Computed values

Al₂MgO₄ spinel, Sc-for-Mg substitution | r²SCAN with HSE06 band edges (remark: further charges may be stable) | number of unpaired electrons in the +1 charge state 0.00 | number of unpaired electrons in the 0 charge state 1
α-MoO₃ [Pnma, no. 62], Nb-for-Mo substitution | r²SCAN+rVV10 with HSE06 band edges (remark: further charges may be stable) | number of unpaired electrons in the +3 charge state 0.00 | number of unpaired electrons in the +2 charge state 1 | number of unpaired electrons in the 0 charge state 1 | number of unpaired electrons in the -1 charge state 0.00